Simulation summary

MnZn4Se5 in #8, aluminum substitutional on zinc (site 1 of 4), 1 in 12
functional: DFT-r2SCAN
unit cell dimension a: 6.950 Å
unit-cell parameter b: 4.012 Å
c lattice constant: 16.71 Å
doped-site bond distance d_avg, averaged over the 4 nearest neighbours: 2.415 Å
volume change per atom: -0.971 %

Zn5Se2Te3 in #160, (11-20) slab, 4.3 Å film
functional: DFT-PBE
electron affinity: 3.23 eV

NaY2ScS4 in #12, (010) slab, 3.9 Å film
functional: DFT-r2SCAN
remark: doubtful: it includes the strain energy of another functional's geometry
surface energy per unit area: 0.95 J m-2

WMo2Si6 in #21, (001) slab, 13.2 Å film
functional: DFT-PBEsol
E_vac − EF: 4.25 eV

Sc2InN3 in #71
functional: DFT-PBEsol
calculated smallest direct gap: 1.575 eV

ScAl2N3 in P-3m1, O substituting for N (next to 1 Al and 4 Sc), 1 in 18
functional: PW91
remark: doubtful: the moment doesn't fit the electron count, so bands are partly filled on this k-mesh
total spin moment per cell: 0.751 Bohr magnetons
maximum site-projected spin moment: 0.087 Bohr magnetons

Sr2HfTiO6 in #87
functional: DFT-PBEsol
remark: doubtful
electron band mass: 0.80 mₑ

SnPbGe2S4 in #6
functional: rVV10
calculated E_gap: 1.09 eV

NaBiZrTiO6 in #8
functional: MACE-MPA-0 (machine-learned potential)
VRH shear modulus G: 24.43 GPa
Young's modulus (Voigt–Reuss–Hill average): 64.00 GPa
Γ-point frequency of the computational cell's topmost phonon branch: 829.2 cm^-1
excess enthalpy over a mechanical mixture of C2/m NaBiTi2O6 and C2/m NaBiZr2O6: 2.552 meV/atom
νH: 0.310
longitudinal sound speed in the polycrystalline material: 4.406 km s⁻¹

W2MoGe2Si4 in Imm2, neutral W vacancy, 27-atom cell, from the pure elements
functional: PET-OMAD-S (machine-learned potential)
defect formation energy: 2.88 eV

MgSnN2 in R3m, (11-20) surface, 3.4 Å film
functional: DFT (LDA)
surface energy per unit area: 1.41 J m-2

PbSnI6 in R3
functional: PBE+D3
elastic tensor component C13: 7.40 GPa
elastic tensor component C33: 18.36 GPa
elastic tensor component C44: 4.91 GPa
νH: 0.301